harmonic transition-state theory on r2SCAN+rVV10//rev-vdW-DF2 run on reaction RhCp(CO)2* + O* → Rh(CO)2* + cyclo[CH(O)CHCHCHCH]* on Rh(211) (remark: the same calculation in rev-vdW-DF2 missed its lab check on barriers; a bond is so stretched that an adsorbate may be little more than its pieces; the barrier may be far too high, as the path may not begin at the reactant's lowest pose; the slab's lower magnetic state isn't used) finished: log10 of the forward rate constant in s⁻¹ (200 °C, per site at unit coverages) = -7.9, log10 of the forward rate constant in s⁻¹ (300 °C, per site at unit coverages) = -4.3, log10 of the forward rate constant in s⁻¹ (400 °C, per site at unit coverages) = -1.7